Formula; Symmetry; Functional; Result
In2AlP2As; P3m1; DFT (PBEsol); calculated smallest direct gap 0.601 eV
Mg2CdZnTe4; P1; PET-OMAD-S (machine-learned potential); volume 32.2 Å³/atom